r²SCAN predicts that a Ga atom (bonded to 4 O; to 5 O without the defect; 2.19 Å from the defect) at an O vacancy holding two H (charge +2; as one H on metal and a hydroxyl; the missing O was bonded to 3 Ga; nearest metals Ga at 1.8 Å, Ga at 2.0 Å, Ga at 2.2 Å, Ga at 3.1 Å and Zn at 3.6 Å) in amorphous oxide of Ga and Zn in the atomic ratio 5:1 (remark: such values missed their lab check; a learned potential made the glass) has a ⁷¹Ga quadrupole coupling C_Q (eQV_zz/h) of -21.3 MHz and a quadrupolar asymmetry parameter η_Q of 0.73. LAK on r2SCAN geometries predicts that a Ga atom (bonded to 4 O; 3.80 Å from the defect) at an O vacancy (charge 0; the missing O was bonded to 2 Ga and 1 Zn; nearest metals Zn at 1.6 Å, Ga at 1.7 Å, Ga at 2.4 Å, Ga at 3.1 Å and Ga at 3.2 Å) in amorphous Ga-Zn oxide (Ga:Zn = 2:1) (remark: such values missed their lab check; a learned potential made the glass) has a ⁷¹Ga quadrupole coupling C_Q (eQV_zz/h) of -7.3 MHz. HSE06 on r2SCAN geometries gives a Ga atom (bonded to 5 O at 1.87 to 1.98 Å) in amorphous oxide of In and Ga in the atomic ratio 1:2 (quenched structure 5, no defects) (remark: such values missed their lab check; a learned potential made the glass) a ⁷¹Ga quadrupole coupling C_Q (eQV_zz/h) of -17.2 MHz. LAK on r2SCAN geometries gives a Ga atom (bonded to 4 O; 2.72 Å from the defect) at interstitial H (charge +1; as a hydroxyl; nearest metals Ga at 2.3 Å, In at 2.6 Å, Ga at 2.7 Å, In at 2.9 Å and In at 2.9 Å) in amorphous In-Ga oxide (In:Ga = 1:5) (remark: such values missed their lab check; a learned potential made the glass; the sign means little, as η is near 1) a ⁷¹Ga quadrupole coupling C_Q (eQV_zz/h) of -23.3 MHz. r²SCAN predicts that a Ga atom (bonded to 6 O at 1.91 to 2.10 Å) in am-Ga2O3 (quenched structure 5, no defects) (remark: such values missed their lab check; a learned potential made the glass) has a ⁷¹Ga quadrupole coupling C_Q (eQV_zz/h) of 8.5 MHz and a quadrupolar asymmetry parameter η_Q of 0.73. HSE06 on r2SCAN geometries predicts that a Ga atom (bonded to 4 O; 2.76 Å from the defect) at an O vacancy holding two H (charge +2; as one H on metal and a hydroxyl; the missing O was bonded to 3 Ga; nearest metals Ga at 1.5 Å, Zn at 2.9 Å, Ga at 3.0 Å, Ga at 3.0 Å and Ga at 3.0 Å) in amorphous In-Ga-Zn oxide (In:Ga:Zn = 1:4:1) (remark: such values missed their lab check; a learned potential made the glass; includes a lasting rearrangement of the glass) has a ⁷¹Ga quadrupole coupling C_Q (eQV_zz/h) of 27.4 MHz.